rev-vdW-DF2 predicts that cyclo[CCCHCHCH] adsorbed on Si-terminated C49-TiSi2(021) (axes a < c < b) has a shortest bond from adsorbate C to surface Si of 1.90 Å, a shortest bond from adsorbate C to surface Ti of 2.43 Å, a longest C-C bond length within the adsorbate of 1.51 Å and a longest C-H bond length within the adsorbate of 1.10 Å. rev-vdW-DF2 gives cyclo[CCCHCHCH] adsorbed on Ni/Si-terminated NiSi(111) precovered with 13.0 Si per nm² (cell cross-section 1.16 nm^2) a shortest bond from adsorbate C to surface Si of 1.86 Å, a longest C-C bond length within the adsorbate of 1.51 Å and a C-H bond length within the adsorbate of 1.09 Å. rev-vdW-DF2 gives CHNH adsorbed on Mo/Si-terminated tetragonal MoSi2(110) a shortest bond from adsorbate C to surface Si of 1.88 Å, a shortest bond from adsorbate C to surface Mo of 2.22 Å, a shortest bond from adsorbate N to surface Si of 1.86 Å, a shortest bond from adsorbate N to surface Mo of 2.21 Å, a C-H bond length within the adsorbate of 1.09 Å and a C-N bond length within the adsorbate of 1.40 Å. rev-vdW-DF2 predicts that CH₃CCHCCH₃* on Co/Si-terminated CoSi₂(110) has a shortest bond from adsorbate C to surface Si of 1.88 Å, a shortest bond from adsorbate C to surface Co of 2.10 Å and a longest C-C bond length within the adsorbate of 1.51 Å.